Calculated properties

hybrid DFT (HSE06) predicts that a vanadium-for-Ti substitution in anatase titanium dioxide in I41/amd, No. 141 (total spin moment of 1 μB in the +2 charge state and 0 μB in the +1 charge state) (remark: the same atoms are lower as another defect; such values missed their lab check) has an effective phonon energy ħΩ in charge state +2, along the +2/+1 configuration coordinate of 38 meV, a ΔE_rel at q = +1, initial geometry q = +2 of 1.45 eV, a Huang-Rhys parameter for charge state +1, from the relaxed geometry of charge state +2 of 29, an effective phonon energy ħΩ in charge state +1, along the +2/+1 configuration coordinate of 45 meV and a free-to-bound emission linewidth at 0 K (electron capture in charge state +2) of 0.63 eV.